At the HSE06 hybrid DFT level, Pd on the Ir site (PdIr) (11-fold site) in rhombohedral Sc2Hf2Ir3 (R-3m, rhombohedral) (1 in 21) shows an energy of substitution of 0.74 eV.

At the r2SCAN-L level, Sn on the Si site (SnSi) in cubic MgRuRhSi (F-43m, cubic) (1 in 8) shows a density of states within about 0.4 eV of the Fermi energy of 0.370 states/eV per atom.